Computed values

Task: estimate the r2SCAN+rVV10 on rescaled PBEsol geometries result for the Al impurity on the (111) surface of Co (space group Fm3̄m) (unreconstructed vicinal (332) surface, close-packed B-type steps (triangular microfacet), terrace width 11.3 Å, one Al atom per 7.3 Å of step length) (remark: this method missed its lab check).
Answer: binding energy to the step (from its best terrace site to its best step site, positive if it gathers at steps) 0.17 eV, change in the step energy per length (on moving the Al from the terrace to the step) -23 meV/Å, log10 of the ratio of its best step site's occupancy to its best terrace site's (dilute Boltzmann estimate at 25 °C) 2.9, log10 of the ratio of its best step site's occupancy to its best terrace site's (dilute Boltzmann estimate at 200 °C) 1.8 and log10 of the ratio of its best step site's occupancy to its best terrace site's (dilute Boltzmann estimate at 400 °C) 1.3